First-principles data

We ran r²SCAN on O on N's site next to Si on B's site in h-BN (space group P63/mmc) (at the measured lattice, charge -2, atom: Si with 2 N at 1.79 to 1.86 Å and 2 B at 2.09 to 2.12 Å, part of the defect) and found that its Si Bader charge q (ground state) is 1.96 e.
We ran HSE06 on the La–Cu complex (La(Hf)–Cu(i)) in monoclinic hafnium oxide (charge -1, spin 1/2, about C1 symmetry, nucleus: O with 4 Hf at 2.08 to 2.32 Å and 1 Cu at 2.23 Å, 2.23 Å from the atom with the most spin) (remark: this charge is never the stable one) and found that its isotropic hyperfine interaction with the oxygen-17 nucleus is -58.8 MHz, its uniaxial hyperfine constant b of the oxygen-17 nucleus (A∥ = a + 2b) is -11.3 MHz, its electric quadrupole interaction constant eQV_zz/h of O-17 is 1.42 MHz, its η is 0.30, its net spin within the atom's Voronoi cell is 0.081 electrons and its spin-up minus spin-down s occupation in the atom's PAW sphere is 0.006 electrons.
When Nb on the Al site (Nb(Al)) in InAlP2 (space group P-4m2) is calculated with HSE06, the ZPL energy for electron capture by the +1 charge state is 1.48 eV, the structural relaxation energy after a defect of charge +1 captures an electron is 0.16 eV, the average phonon energy for electron capture in charge state +1 is 39 meV, the lower-bound Huang-Rhys factor for capture of an electron by the defect with charge +1 is 4.0, the classical barrier height Eb for radiationless electron capture at defect charge +1 is 2.81 eV and the peak photon energy emitted if electron capture by the +1 charge state is radiative is 1.32 eV.
When K on the Si site (K(Si)) in silicon carbodiimide nitride (Si2CN4) (space group Aea2) is calculated with r2SCAN with HSE06 band edges (remark: an unsure finite-size correction; such peaks were too low in GaN), the peak photon energy emitted if electron capture by the -2 charge state is radiative is 1.94 eV.
When V_N defect in the interface region of a-Al2O3 on a-Si3N4 (z = 1.2 Å into a-Si3N4 (z = 0 at interface 2), bonding neighbors: 3 Si) is calculated with HISS (remark: one site in one model; the defect moves or rebonds away from this site; the same calculation in HSE06 missed its lab check), the effective correlation energy U_eff at charge state 0 is -0.33 eV.
We ran DD-r2SCAN on the Ga–Nb complex (Ga(Sn)–Nb(Sn)) in rutile tin dioxide (charge-state-specific ground-state geometry) (remark: the supercell may bias an open shell's anisotropy; not checked against measurements) and found that its strain derivative of the defect formation energy, dE_f/dε, for biaxial tension in the (001) plane, q = +1, EF at the VBM is 58 meV/% and its formation energy change per unit tensile strain under [100] uniaxial stress, q = +1, EF at the valence band maximum is 11 meV/%.
When the reaction NH2N(CH3)2(g) → NH2* + N(CH3)2* (dissociative adsorption; NH2 goes to the In atom and N(CH3)2 to the N atom) at two bonded surface atoms (bare In and bare N) on clean InN(10-10) (1.61 nm² cell) is calculated with rev-vdW-DF2//r2SCAN+rVV10 (remark: not checked against measurements; a carrier lies partly on the slab's underside), the ΔE_ads before reaction (negative if bound) is -1.83 eV and the reaction energy from separated reactants to product is -2.06 eV.
When an isolated Pt adatom on single-layer WS2 is calculated with GGA-PBEsol (remark: the same calculation in r2SCAN+rVV10 missed its lab check on barriers), the Ed (hopping, easiest direction) is 0.718 eV.